Simulation summary

atomic fluorine incorporated interstitially just below the Al-terminated (100) facet of NiAl, adsorbate density 4.5 F nm⁻² (3/cell), lowest-energy position of the weakest-bound atom for depths from 2.15 to 4.3 Å, remaining adsorbates on the surface
functional: RPBE on rescaled rev-vdW-DF2 geometries
remark: the same calculation in rev-vdW-DF2 missed its lab check on pure metals; reference state: metastable, as a structure with another adatom moved lies lower
energy relative to F on the surface: 4.70 eV

F at a subsurface interstitial site of the Si-terminated C49-TiSi₂(021) surface, axes a < c < b, the most weakly bound atom of an adsorbed layer of 4.9 F atoms/nm² (4 per cell), with the others left on the surface, most stable site 2.37 to 4.73 Å deep
functional: BEEF-vdW on rescaled rev-vdW-DF2 geometries
remark: the same calculation in rev-vdW-DF2 missed its lab check on pure metals; the real surface would probably be partly covered by its own adatoms
energy relative to F on the surface: 4.27 eV